ordered GeSe0.5Te0.5, two-dimensional (2D) nanosheet, uniaxial ε = -1.5% along the shortest lattice translation / HSE / calculated lowest direct bandgap 0.991 eV / harmonic mean of the directional hole effective masses 0.103 m₀
Lu2Cr2C3 in C2/m, No. 12, (100) biaxial strain, ε = +1.6% / GGA-PBEsol / mean atomic volume 13 Å3/atom
Mn2SbBi in R-3m, No. 166 / r²SCAN / enthalpy of formation -0.1 eV atom⁻¹
Ba4Sn3O10 in I4/mmm / rigid-ion Morse (force field) / mean atomic volume 15 Å3/atom
Rh4AuPb3 in P4/mmm / r²SCAN / average DOS within approximately ±0.2 eV of the Fermi level 0.392 states/eV per atom
Sc4C2SbAs in P-6m2, No. 187 / vdW-DF3-opt2 / calculated band-gap energy 0.0 eV
TiTaIrNi5 in Pmm2, No. 25 / HSE12 / mean atomic volume 12 Å3/atom
Co5PtCu in I4mm, No. 107 / PET-OMat-S (machine-learned potential) / mean atomic volume 12 Å3/atom
PbBi2S4 in R-3m, No. 166 / GAM (remark: doubtful: it includes the strain energy of another functional's geometry) / enthalpy of formation -0.3 eV atom⁻¹
Ni2Nb2Si3Ge in P4mm / RPA@r²SCAN / enthalpy of formation -0.1 eV atom⁻¹
LuSnO in P4/nmm, No. 129 / PBEsol+U / mean atomic volume 19 Å3/atom
Sb4Se2S3 in C2/c, No. 15 / HSE06+D3(BJ) / calculated lowest direct bandgap 1.036 eV / median of the energy distribution of optical transitions 3.938 eV